Calculated properties

Q: What does HSE06 with spin-orbit coupling where it matters, at 300 K give for PtAcI in P-3m1?
A: The hole density-of-states effective mass (HSE06) is 7.40 m0.

Q: What does HSE06 with spin-orbit coupling where it matters, at 300 K give for CuMg2InSe4 in Pmn21 (carriers: holes)?
A: The hole density-of-states effective mass (HSE06) is 1.38 m0.